V5Ge3 (No. 140) was studied in r2SCAN0, where its formation energy from the elements equals -0.7 eV atom⁻¹. As measured, it has a formation enthalpy of -331.8 kJ/mol, or -0.4299 eV/atom (tetragonal, 298 K).
Sr2Au6Zn3 (R-3c) was studied in DFT-r2SCAN, where its magnitude of CQ(Au) equals 255 MHz and its highest pure quadrupole resonance frequency of gold equals 138 MHz.
BiZrIrO6 (P-31c) was studied in DFT-r2SCAN, where its Curie temp. equals 204 K, its spin wave stiffness parameter Dsw equals 296 meV Å² and its Aex equals 1.9 pJ/m.
The 197Au Mössbauer spectrum of AuMgCsS2 (No. 67) was studied in r2SCAN+rVV10, where its quadrupole splitting (QS) at the Au site equals -5.80 mm/s, its electric field gradient Vzz at Au equals -52.4 ×10²¹ V/m² and its ηQ(Au) equals 0.52.
AlV2Ti (No. 123) was studied in DFT-r2SCAN, where its stabilization energy of the best altermagnetic state over the best competing magnetic state equals 40 meV per magnetic atom.
IrV7 (No. 139) was studied in DFT-r2SCAN, where its electric field gradient Vzz at Ir equals 5.55 ×10²¹ V/m², its ηQ(Ir) equals 0.00, its magnitude of CQ(Ir) equals 110 MHz and its highest pure quadrupole resonance frequency of iridium equals 54.8 MHz.
Ir5MgSc4 (No. 123) was studied in DFT-r2SCAN, where its hyperbolic bandwidth equals 0.00 eV.
Al on Ti's site in Zn2TiO4 (P4322) (in the growth that favours it most) was studied in r2SCAN with HSE06 band edges, where its defect formation energy of the 0 charge state for EF at the valence band edge equals 1.61 eV.
VCr2Ga (P42/mmc) was studied in DFT-r2SCAN, where its magnitude of CQ(Cr) equals 4.89 MHz, its highest pure quadrupole resonance frequency of chromium equals 2.58 MHz, its electric field gradient Vzz at Ga equals -2.71 ×10²¹ V/m², its ηQ(Ga) equals 0.93, its magnitude of CQ(Ga) equals 11.2 MHz and its highest pure quadrupole resonance frequency of gallium equals 6.36 MHz.
The 193Ir Mössbauer spectrum of Ir2PbO6 (No. 162) was studied in DFT-r2SCAN, where its quadrupole splitting (QS) at the Ir site equals 0.78 mm/s, its electric field gradient Vzz at Ir equals 5.06 ×10²¹ V/m² and its ηQ(Ir) equals 0.00.
Within r2SCAN+rVV10 with HSE06 band edges, cubic GaN(111)A on SiC(111)B [F-43m], lattice match 3 (remark: not checked against measurements) is found to have a valence band offset Ev(film) − Ev(substrate) of -0.18 eV and a conduction band offset Ec(film) − Ec(substrate) of 0.60 eV. As measured, the interface of GaN with SiC has a valence band offset of 0.48 eV (in size, (0001) face, type II, capacitance-voltage). As measured, the interface of SiC with GaN has a conduction band offset of 0.62 eV (in size, on 6H-SiC, type-II).
Gd on Cu's site in chalcopyrite CuAlS2 (I-42d) (in the growth that favours it most) was studied in r2SCAN with HSE06 band edges, where its defect formation energy of the +2 charge state for EF at the valence band edge equals 0.23 eV.
Within r2SCAN + spin-orbit coupling, Zn3TiZr4 (No. 123) is found to have a MAE per unit volume of 0.045 MJ/m³ and a MCA energy of 0.043 meV per magnetic atom.
cubic ThN(111) grown on trigonal SiO2(10-10) was studied in r2SCAN+rVV10 (remark: this method failed a lab check: work of separation), where its work of interfacial separation equals 2.84 J/m2.
Within DFT-r2SCAN, Ga2ZnPtLa (No. 44) is found to have an electric field gradient Vzz at Pt of 9.37 ×10²¹ V/m² and a ηQ(Pt) of 0.22.
Within r2SCAN+U+rVV10, IrCoTlCl6 (No. 5) is found to have an electric field gradient Vzz at Ir of 1.71 ×10²¹ V/m², a ηQ(Ir) of 0.00, a magnitude of CQ(Ir) of 33.7 MHz and a highest pure quadrupole resonance frequency of iridium of 16.9 MHz.
Ag4PtPd7 (No. 2) was studied in DFT-r2SCAN, where its electric field gradient Vzz at Pt equals -6.49 ×10²¹ V/m² and its ηQ(Pt) equals 0.19.
Within DFT-r2SCAN, Ir2YbSi2 (No. 139) is found to have an electric field gradient Vzz at Ir of 0.71 ×10²¹ V/m², a ηQ(Ir) of 0.00, a magnitude of CQ(Ir) of 14.0 MHz, a highest pure quadrupole resonance frequency of iridium of 6.98 MHz and an electric field gradient Vzz at Si of 0.42 ×10²¹ V/m².
Ni8Ta (No. 139) was studied in r2SCAN + spin-orbit coupling, where its MAE per unit volume equals 0.056 MJ/m³ and its MCA energy equals 0.0044 meV per magnetic atom.
Within G0W0 from PBE, CdCu2SiS4 (No. 31) (structure from r2SCAN relaxation) is found to have a calculated Eg (direct) of 2.30 eV. Experiment gives it a band gap of 2.45 eV (orthorhombic).
A neutral V(Ge) center in Zn2Ge3O8 (No. 212) (Ge-rich) was studied in DFT-r2SCAN, where its E_f (unrelaxed) equals 12.04 eV and its total magnetic moment change ΔM equals 2 μ_B.
Within r2SCAN+rVV10 shifted to the HSE06 gap, C2H18N18 (P-1) is found to have a constringence of 14.
Mn6MoTi5 (No. 71) was studied in DFT-r2SCAN, where its formation energy relative to the convex hull equals 39 meV atom⁻¹.
Within DD-RSH-CAM, interstitial H in Na2Ge3P3 (C2/m) is found to have an E(+1/-1) - E_VBM of 1.56 eV and an E_CBM - E(+1/-1) of 0.34 eV.